[r²SCAN] Pt2Ga2O7 (space group C2/m, monoclinic), (10-1)-oriented surface: surface energy = 1.06 J/m²
[r²SCAN] PrOs4Si2 (space group Cmmm, orthorhombic), (010)-oriented surface: surface energy = 1.60 J/m²
[r²SCAN] NaAl4W3Re4O27 (space group P2_1, monoclinic), (101)-oriented surface: surface energy = 1.16 J/m²
[r²SCAN+rVV10] FeRuTe2Se2 (space group Pm, monoclinic), (001)-oriented surface, no spin (remark: may be polar): surface energy = 1.23 J/m²
[r²SCAN+rVV10] ordered K0.5Na0.5LiMgSiS4 (space group P-4, tetragonal), (201)-oriented surface (remark: perhaps lowered by a distortion): surface energy = 0.60 J/m²
[r²SCAN] IrSbS3 (space group Pnma, orthorhombic), (101)-oriented surface: surface energy = 0.43 J/m²
[r²SCAN] Co4Pt (space group I4/m, tetragonal), (121)-oriented surface: surface energy = 2.00 J/m²
[r²SCAN] BaSeF (space group C2/m, monoclinic), (110)-oriented surface (remark: perhaps lowered by a distortion): surface energy = 0.26 J/m²
[r²SCAN] Rb2W3O9(SeO3) (space group P63), (10-10) surface: surface energy = 0.45 J/m²
[r²SCAN] TmSiO (space group P6_3mc, hexagonal), (10-10)-oriented surface: surface energy = 1.16 J/m²
[r²SCAN] Pd3GeO8 (space group R-3m, rhombohedral), (01-15)-oriented surface (remark: may be polar): surface energy = 1.50 J/m²
[r²SCAN] Ca3Ni8ScO16 (space group Pm, monoclinic), (10-1)-oriented surface: surface energy = 1.35 J/m²
[r²SCAN+rVV10] Sb2Br5Cl (space group P1), (-111) surface: surface energy = 0.12 J/m²
[r²SCAN] Cu2ZnTiTe4 (space group P-42m, tetragonal), (110)-oriented surface: surface energy = 0.50 J/m²
[r²SCAN] MgBeMn2Ga4Mo3O16 (space group P3m1, trigonal), (0001)-oriented surface (remark: may be polar): surface energy = 1.16 J/m²
[r²SCAN] NdLuSc2O6 (space group Pmc2_1, orthorhombic), (010)-oriented surface: surface energy = 1.43 J/m²
[r²SCAN] orthorhombic AIS, (210)-oriented surface: surface energy = 0.46 J/m²
[r²SCAN] RbBaSr3MgSbTe4 (space group P4/nmm, tetragonal), (110)-oriented surface: surface energy = 0.37 J/m²
[GGA-PBEsol] MoTc2Si (space group P4/mmm, tetragonal), (102)-oriented surface: surface energy = 2.74 J/m²
[r²SCAN] RbSc5Te8 (space group C2/m, monoclinic), (20-1)-oriented surface (remark: may be polar): surface energy = 0.33 J/m²
[r²SCAN+U] Cr2TiO5 (space group C2/c), (10-1) surface, another cut (remark: may be polar): surface energy = 1.55 J/m²
[r²SCAN+rVV10] caesium telluride (space group Pnma, orthorhombic), (010)-oriented surface: surface energy = 0.31 J/m²
[r²SCAN+rVV10] Pb2Ge3Te5 (space group R3m, rhombohedral), (10-14)-oriented surface: surface energy = 0.42 J/m²
[r²SCAN] Nb2FeOsSb2 (space group P-4m2, tetragonal), (100)-oriented surface, no spin (remark: may be polar): surface energy = 2.08 J/m²
[r²SCAN] Cs3(P2O2F10)(PF6) (space group P-1, triclinic), (111)-oriented surface: surface energy = 0.13 J/m²
[r²SCAN] Ba2MgTaO6 (space group Fm-3m), (211) surface: surface energy = 0.99 J/m²
[r²SCAN] Pb2BiSn2PTe4 (space group Cm, monoclinic), (010)-oriented surface: surface energy = 0.35 J/m²
[r²SCAN] Cs3GaOS2 (space group P2_1/c, monoclinic), (010)-oriented surface: surface energy = 0.26 J/m²
[r²SCAN+rVV10] KMoOCl5 (space group C2/m), (20-1) surface: surface energy = 0.10 J/m²
[r²SCAN] Au8Si3 (space group Ibam), (211) surface (remark: perhaps lowered by a distortion): surface energy = 0.37 J/m²
[r²SCAN] CsHgAlTe3 (space group P2_1/c, monoclinic), (210)-oriented surface: surface energy = 0.10 J/m²
[GGA-PBEsol] Nb6AlSn (space group Pm-3, cubic), (312)-oriented surface: surface energy = 2.26 J/m²